Calculated properties

According to RPBE//rev-vdW-DF2, the reaction Ru(C2H5)Cp(CO)2* + O* → Ru(CH3CH)Cp(CO)2* + OH* on Ru(10-15) (remark: this method puts whole depositions too far uphill) has a reaction energy at infinite separation of the adsorbed species of -0.08 eV.

According to optB88-vdW//rev-vdW-DF2, the dissociation step *SiF(CH3)3 → *SiF(CH3)2 + *CH3 on the (110) facet of Mo (remark: not checked against measurements) has a reaction energy at infinite separation of the adsorbed species of -0.81 eV.